Computed values

Formula, Symmetry, Case, Theory, Remark, Segregation energy per Li atom from the bulk to the relaxed fracture surface (negative for an embrittler) [eV], Relative change in relaxed work of separation with respect to the pure crystal [%]
iridium, Fm-3m, "cleavage along a (111) plane doped with Li at Ir sites, 3.91 Li atoms/nm² (1 per 4 primitive surface cells), charge-neutral supercell, cleaved between atomic layers 2.22 Å apart", RPBE on rescaled r²SCAN geometries, the same calculation in r2SCAN missed its lab check, 0.02, 0.3